Calculated properties

| compound | system | theory | remark | result |
|---|---|---|---|---|
| Si(111), with one H on each top Si atom | band of the antisymmetric Mo-O stretch of O bonded to Mo (one mode per cell) at the reacting site after the step Si-H* + MoO2Cl2 → Si-MoO2Cl* + HCl, 1.2 nm² cell | r2SCAN+rVV10 | not checked against measurements; this method's intensities are noisy on Si and Ge, and weak ones by twofold or more; the product may have lower forms | IR intensity per cell with the field normal to the surface 0.0 km/mol |
| (101) surface of α-cristobalite SiO2 with 4.9 Q³ silanols/nm² | band of the bend of OH bonded to Hf and Si (one mode per cell) at the reacting site before the step O-HfCl3* + N2H4 → O-HfCl2(NHNH2)* + HCl (earlier: HfCl4 binds at O-H and loses Cl as HCl), in-plane cell area of 1.6 nm² | DFT (PBEsol) | not checked against measurements; rough, from few k-points | IR intensity per cell summed over both in-plane directions 120 km/mol |
| otherwise H-passivated (110) surface of Ge | band of the twist of SiH2 bonded to Ge and Si (mixed with the rock of SiH3 bonded to Si; one mode per cell) at the reacting site after the step Si2H6(g) → Si2H5* + H* (at two bonded surface atoms (bare Ge and bare Ge)), in-plane cell area of 1.4 nm² | r2SCAN+rVV10 | not checked against measurements; this method's intensities are noisy on Si and Ge, and weak ones by twofold or more; the product may have lower forms | IR intensity per cell with the field normal to the surface 1.3 km/mol |
| β-Si3N4(0001) (NH2: 6.0 nm⁻², NH: 6.0 nm⁻²) | band of the rock of CH2 bonded to C and N (mixed with the rock of CH3 bonded to C; the higher in wavenumber of 2 such; one mode per cell) at the reacting site after the step N-H* + Hf(NEtMe)4 → N-Hf(NEtMe)3* + HNEtMe, in-plane cell area of 1.5 nm² | DFT (PBEsol) | not checked against measurements; the product may have lower forms | IR intensity per cell with the field normal to the surface 0.5 km/mol |
| hydroxylated m-HfO2(-111) with 2.3 terminal and 2.3 bridging OH groups per nm² | band of the Hf-O stretch of OH bonded to Hf (one mode per cell) at the reacting site before the step O-H* + WF6 → O-WF5* + HF, in-plane cell area of 1.3 nm² | DFT (PBEsol) | not checked against measurements; less sure, as it couples to atoms that were held | IR intensity per cell with the field normal to the surface 22 km/mol |
| hydroxylated α-Al2O3(0001), with 15.3 bridging OH per nm² | band of the bend of OH bonded to two Al (the 2nd highest in wavenumber of 3 such; 2 modes per cell) at the reacting site after the step O-H* + MoF6 → O-MoF5* + HF, 1.4 nm² cell | DFT (PBEsol) | not checked against measurements; the product may have lower forms | IR intensity per cell with the field normal to the surface 15 km/mol |
| bare Ru(0001) | band of the Ru-C stretch of CH bonded to two C and Ru (mixed with the Ru-N stretch of NH bonded to C and Ru; the lower in wavenumber of 2 such; one mode per cell) at the reacting site after the step aniline → NHPh* + H* (aniline dissociates at a bond to H), 1.0 nm² cell | DFT (PBEsol) | not checked against measurements; the product may have lower forms | IR intensity per cell with the field normal to the surface 3.5 km/mol |
| saturated AlN(10-10) with one Al–NH2 bond per topmost Al and one N–H bond per topmost N | band of the symmetric N-H stretch of hydrogen-bonded NH2 bonded to Al (one mode per cell) at the reacting site after the step N-H* + Hf(NMe2)4 → N-Hf(NMe2)3* + HNMe2, in-plane cell area of 0.9 nm² | DFT (PBEsol) | not checked against measurements; the product may have lower forms | IR intensity per cell with the field normal to the surface 1.6 km/mol |
| clean Si0.5Ge0.5(001)-2×1 | band of the bend of SiH bonded to two Ge and Si (2 modes per cell) at the reacting site after the step SiH2Cl2(g) → SiHCl2* + H* (at the two atoms of one dimer (bare Si and bare Si)), in-plane cell area of 2.5 nm² | r2SCAN+rVV10 | not checked against measurements; this method's intensities are noisy on Si and Ge, and weak ones by twofold or more; the product may have lower forms | IR intensity per cell with the field normal to the surface 0.7 km/mol |